We ran RPBE on the (0001) surface of Cu6BN [P-3m1] (slab: large) and found that its ΔE_O (RPBE) is 3.80 eV, its OOH adsorption energy (RPBE) is 5.25 eV and its ΔE(*O) − ΔE(*OOH) (GGA-RPBE) is -1.45 eV.